r²SCAN on HSE06 geometries run on alpha-quartz SiO2 (P3221), C on O's site, charge 0, spin 1, about C1 symmetry, nucleus: O with 2 Si at 1.61 to 1.62 Å, 2.78 Å from the atom with the most spin (remark: in a test radical the isotropic part was over 25% off the all-electron value) finished: isotropic ¹⁷O hyperfine coupling a = -8.85 MHz, axial ¹⁷O hyperfine coupling b (A∥ = a + 2b) = -3.09 MHz
DD-PBE0 on HSE06 geometries run on monoclinic hafnium oxide (P21/c), Ni_Hf defect, charge -2, spin 1, about C1 symmetry, nucleus: O with 2 Hf at 1.99 to 2.01 Å and 1 Ni at 2.05 Å, 2.05 Å from the atom with the most spin finished: isotropic ¹⁷O hyperfine coupling a = -19.9 MHz, axial ¹⁷O hyperfine coupling b (A∥ = a + 2b) = -5.74 MHz, net spin on the atom (in its Voronoi cell) = 0.056 electrons
DD-PBE0 on HSE06 geometries run on sapphire (alumina), H_i–Ge_Al, charge +1, spin 1/2, about C1 symmetry, nucleus: O with 3 Al at 1.85 to 1.99 Å and 1 Ge at 1.93 Å, 1.93 Å from the atom with the most spin (remark: this charge is never the stable one) finished: isotropic ¹⁷O hyperfine coupling a = -141 MHz, axial ¹⁷O hyperfine coupling b (A∥ = a + 2b) = -20.4 MHz, net spin on the atom (in its Voronoi cell) = 0.122 electrons